Simulation summary

Ca2BiAs (P4/mmm), Sn substituting for Bi, 1 in 8 by DFT (PBEsol) -> substitutional energy 0.2 eV
MgZnAl4O8 (Amm2) by rigid-ion Morse (force field) -> average volume per atom 8 Å3/atom
ZrFeNiSi2 (100) surface (No. 119), 5.6 Å thick by HSE06 hybrid DFT (remark: doubtful: it includes the strain energy of another functional's geometry) -> γ_surf 2.0 J/m2
ScGaAl2O6 (10-10) surface (No. 164), 5.4 Å thick by HSE06 hybrid DFT -> IP 7.4 eV